formula & space group & system & method & remark & CBM depth below vacuum [eV] & observed \\
\hline
InTaS$_{2}$Se$_{2}$ & No. 6 & isolated sheet, 2 layers & LDA & doubtful & 5.84 & - \\
ZnI$_{2}$O$_{6}$ & No. 143 & isolated sheet, 2 layers & PBE+D3 & doubtful & 2.37 & - \\
InGaO$_{3}$ (0001) surface & No. 148 & 4.7 Å film & PBEsol & - & 3.96 & - \\
(100) α-CdSO4 surface & - & 9.9 Å film & PBE & - & 4.90 & - \\
alpha-PtO2 & P-3m1 & sheet, 4 layers & LDA & - & 5.88 & - \\
wurtzite AlN (11$\bar{2}$0) surface & No. 186 & 11.0 Å film & PBEsol & - & 2.93 & AlN (P63mc): electron affinity 1.9 eV \\
HfZrN2I2 & R3m & sheet, 1 layer & HSEsol & doubtful & 4.01 & - \\
Na$_{3}$Li$_{3}$Cl$_{4}$I$_{2}$ (110) surface & No. 10 & 10.4 Å film & PBE & - & 2.28 & - \\